Simulation summary

With HSE06, we obtain for Zn4SrS5 [P2_13] a theoretical bandgap energy of 3.35 eV.
Calculations on Ga3IrRu3Si2 [I4mm] with r2SCAN yield an atomic volume of 13.4 Å³ per atom.
With r2SCAN, we obtain for Ta2HfSc6LiC6Cl6 [C2/m] an E_f of -1.56 eV per atom.
Calculations on Mg16Bi6O25 [C2/m] with r2SCAN+U yield a magnetization M of 0.00 μ_B/atom.
Calculations on ordered Cs0.5Na2Li0.5Lu4YO9 [C2/m] with r2SCAN yield a magnetization M of 0.00 μ_B/atom.
Calculations on the (101) surface of Cu(O2)2 [Pnnm] with r2SCAN+U+rVV10 yield a surface energy σ of 0.58 J/m2.
Calculations on Ru2Y5Sb [I4/mcm] with r2SCAN yield a density of 6.34 g/cm3, a decomposition energy ΔEd (compound minus competing phases) of 31 meV/atom, a cohesive energy per atom of 5.04 eV per atom and a D(EF) of 0.82 per eV per atom.
With the study of adsorption in HSE06 (starting from r2SCAN's structures), we obtain for the (211) surface of CaCu2O4 [I41/a] (slab: large) an energy of adsorption of OH from the Heyd–Scuseria–Ernzerhof (HSE06) functional of -0.62 eV.
With a learned potential, on a structure that the potential relaxed and DFT didn't, we obtain for Gd4Ge3O12 [I-43d] a MLIP-relaxed volume (no DFT relaxation) of 13.64 Å³ per atom, an energy of formation ΔEf from a machine-learned interatomic potential at the geometry optimized with that potential rather than DFT of -2.974 eV per atom and a machine-learned force field energy above the hull of competing phases (MLFF-optimised geometry, not optimised by DFT) of 78 meV/atom.
Measurements on the (111) surface of BaF2 (Fm-3m) find a surface energy of 0.28 J/m² (single crystal, (111) face, low temperature, cleavage). With r2SCAN+rVV10, we obtain for a cubic BaF2(111) slab a surface energy σ of 0.43 J/m2.
Calculations on Sc15Zr21B4C36 [P4mm] with r2SCAN yield a density of 5.19 g/cm3, a decomposition energy ΔEd (compound minus competing phases) of 57 meV/atom, a cohesive energy per atom of 7.09 eV per atom and a D(EF) of 0.23 per eV per atom.
With learned potential, on a structure that it relaxed and DFT didn't, we obtain for a Pt8Ni8B(111) slab [I4/mmm] (slab: large) a H2O adsorption energy E_ads by machine-learned force field (MLFF-optimised geometry, not re-optimised with DFT) of -0.77 eV, a NH3 adsorption energy E_ads by machine-learned force field (MLFF-optimised geometry, not re-optimised with DFT) of -1.63 eV and an E_ads(H2O) − E_ads(NH3) (MLIP energies, MLIP-relaxed geometry, no DFT relaxation) of 0.86 eV.
Calculations on Ni8O9 [R-3m] with r2SCAN+U+rVV10 yield a density of 6.58 g/cm3 and a decomposition energy ΔEd (compound minus competing phases) of 30 meV/atom.
Calculations on Ti3TlC [Pm-3m] with r2SCAN yield an atomic volume of 15.3 Å³ per atom.
Calculations on CoAgO2 [P6_3/mmc] with r2SCAN+U+rVV10 yield an atomic volume of 10.8 Å³ per atom.
With r2SCAN, we obtain for PbCa2O4 [Pbam] a density of 6.04 g/cm3, a decomposition energy ΔEd (compound minus competing phases) of -41 meV/atom and a cohesive energy per atom of 4.98 eV per atom.
With r2SCAN, we obtain for interstitial H in BeGaAlSiN4 [Pc] a binding energy of a single interstitial H atom of -3.22 eV, a change in cell volume induced by one extra hydrogen atom of 2.3 Å³ and a change in total cell magnetisation on addition of one hydrogen atom of 1 μ_B.
With r2SCAN, we obtain for BeAl2GeO6 [Pna21] a density of 4.51 g/cm3 and a cohesive energy per atom of 6.00 eV per atom.
Calculations on Pt4Ge [I4/m] with r2SCAN yield an E_f of -0.11 eV per atom.
Calculations on Al2Zn2CuCsTe6 [C222_1] with HSE06+D3 yield a theoretical bandgap energy of 1.56 eV.
With r2SCAN, we obtain for YHf2WRe5 [C2221] a theoretical bandgap energy of 0.00 eV.
Calculations on Ca4HfO6 [R-3c] with r2SCAN yield a magnetization M of 0.00 μ_B/atom.
Calculations on a CdNa2Se2(141) slab [Ibam] with r2SCAN+rVV10 yield a surface energy σ of 0.46 J/m2.
Calculations on a ZnGeSe3(201) slab [P222_1] with r2SCAN (remark: may be polar) yield a surface energy σ of 0.48 J/m2.